r2SCAN predicts that monoclinic CuGaO$_3$ (P2$_1$/c) has a magnetization M of 0.0 μB per atom. r2SCAN+rVV10 gives BaAgCuGeSe4 (I-4) a magnetization M of 0.0 μB per atom. r2SCAN+rVV10 gives triclinic BiSbF (P-1) (remark: the magnetic order is undecided) a magnetization M of 0.0 μB per atom. r2SCAN+rVV10 predicts that tetragonal LuVBi$_2$ (I4/mmm) has a magnetization M of 0.0 μB per atom. r2SCAN+rVV10 gives Bi4Se5 (P-3m1) a magnetization M of 0.0 μB per atom. r2SCAN+U gives trigonal ZnPtCrO$_3$ (P3m1) (remark: the magnetic order is undecided) a magnetization M of 0.0 μB per atom. r2SCAN predicts that trigonal K$_3$Na(SeS)(CO$_3$) (P3) has a magnetization M of 0.0 μB per atom. r2SCAN+U+rVV10 gives monoclinic CrVF$_8$ (C2/m) a magnetization M of 0.1 μB per atom.